{"formula": "CdSbS₃", "sg": "C2/m", "xc": "PBE+D3(BJ)", "avg. NN distance at the S site (3 neighbors) [Å]": 2.613}
{"formula": "ordered Sn₀.₁₂₅Ge₀.₈₇₅S", "sg": "Cm", "xc": "rVV10", "avg. NN distance at the S site (3 neighbors) [Å]": 2.516}
{"formula": "ordered Hf₀.₇₅Zr₀.₂₅S₂", "sg": "C2/m", "xc": "LDA", "avg. NN distance at the S site (3 neighbors) [Å]": 2.506}
{"formula": "AgS", "sg": "C2/c", "xc": "GGA-PBEsol", "avg. NN distance at the S site (3 neighbors) [Å]": 2.447}
{"formula": "WTiMo₂S₈", "sg": "Pm", "xc": "PBE+D3(BJ)", "avg. NN distance at the S site (3 neighbors) [Å]": 2.420}
{"formula": "VSnS₄", "sg": "P2/m", "xc": "PBE+D3(BJ)", "remark": "not the ground state", "avg. NN distance at the S site (3 neighbors) [Å]": 2.478}